First-principles data

Compound & System & Theory & Remark & Arrhenius activation energy of desorption of the gaseous product (250 °C) [eV] & Log10 of the rate constant of desorption of the gaseous product in s⁻¹ (250 °C) \\
\hline
methyl-functionalized amorphous SiO2 (model of SiOCH) with 2.8 Si-CH3/nm² and 1.4 OH/nm² & reaction O-H* + HfCl4 → O-HfCl3* + HCl, 1.45 nm² cell, gas at 10 Pa & transition-state theory on ωB97M-V//r²SCAN+rVV10 & not checked against measurements; one patch of a glass that a learned potential made; the slab may have a lower form & 0.26 & 11.4 \\